## SiC6As2H18Cl4 in P2_1/c, (001) facet
r2SCAN+rVV10 results
specific surface energy: 0.12 J m⁻²

## Mg8InSb7F40 in P1, (210) facet
r²SCAN results
specific surface energy: 0.38 J m⁻²

## Ba3InRu2O9 in P63/mmc, (10-10) surface
r²SCAN results
specific surface energy: 0.95 J m⁻²

## Sr3ZnTa2O9 in P-3m1, (01-12) facet
r²SCAN results
specific surface energy: 1.11 J m⁻²

## Ra12CaAu7 in R-3, (10-11) surface
r²SCAN results
specific surface energy: 0.34 J m⁻²

## Ca2Pd3Au4 in Fmmm, (100) facet
r²SCAN results
specific surface energy: 1.05 J m⁻²

## ZnGaAlTe4 in I-4, (110) facet
r²SCAN results
remark: may be polar
specific surface energy: 0.46 J m⁻²

## Ti3Mn2Rh in P-3m1, (10-13) facet
r²SCAN results
specific surface energy: 2.24 J m⁻²

## LiPbI3 in P2_1/m, (101) facet
r2SCAN+rVV10 results
specific surface energy: 0.18 J m⁻²

## AgHgBr3 in C2/m, (201) surface
r2SCAN+D4 results
specific surface energy: 0.19 J m⁻²

## PbTb2Te4 in Pnma, (102) facet
r2SCAN+rVV10 results
specific surface energy: 0.56 J m⁻²

## wurtzite-derived Zn3WN4, (120) facet
r²SCAN results
specific surface energy: 1.07 J m⁻²

## Sc7SbS5 in Cmcm, (130) facet
r²SCAN results
specific surface energy: 0.72 J m⁻²

## CaZn2Al2 in I4/mmm, (112) facet
r²SCAN results
specific surface energy: 1.02 J m⁻²

## CuNbTe2 in Pm, (001) facet
r2SCAN+rVV10 results
specific surface energy: 0.58 J m⁻²

## LiBaSb in P63/mmc, (10-13) surface
r²SCAN results
remark: perhaps lowered by a distortion
specific surface energy: 0.61 J m⁻²

## Lu2Rh3Ge in R-3m, (10-11) facet
r²SCAN results
specific surface energy: 1.75 J m⁻²

## WAl in Fd-3m, (110) facet
r²SCAN results
specific surface energy: 2.33 J m⁻²

## spinel LiTi2O4, (311) facet
r²SCAN results
specific surface energy: 1.27 J m⁻²

## Cd2Ge2SbAs3 in C2, (111) facet
r2SCAN+rVV10 results
specific surface energy: 0.64 J m⁻²

## BaB2Se6 in Cmce, (001) facet
r2SCAN+rVV10 results
specific surface energy: 0.15 J m⁻²

## Ti3GaC in Cmcm, (010) surface
r²SCAN results
specific surface energy: 2.17 J m⁻²

## TaFePt2 in I4/mmm, (112) facet
r²SCAN results
specific surface energy: 2.25 J m⁻²

## ordered Mg0.75Zn0.25Se in Pmn2_1, (210) facet
r2SCAN+rVV10 results
specific surface energy: 0.56 J m⁻²

## MnTaNbO6 in P2_12_12, (011) facet
r²SCAN results
specific surface energy: 1.06 J m⁻²

## LiCu3 in I4/mmm, (101) facet
r²SCAN results
specific surface energy: 1.33 J m⁻²

## V5InC2 in Immm, (013) facet
r²SCAN results
specific surface energy: 2.17 J m⁻²

## Th3Ni3As4 in I-43d, (411) facet, NSP calculation
r²SCAN results
remark: may be polar
specific surface energy: 1.56 J m⁻²

## NiTiTe2 in Cmce, (010) surface, no spin
r2SCAN+rVV10 results
specific surface energy: 0.19 J m⁻²

## Mn3Co4Ga in I4/mmm, (100) facet
r²SCAN results
specific surface energy: 2.22 J m⁻²

## Ti3AuN in Pm-3m, (210) facet
GGA-PBEsol results
specific surface energy: 2.64 J m⁻²

## Hf2ZnAl5 in Pbam, (201) facet
r²SCAN results
specific surface energy: 1.38 J m⁻²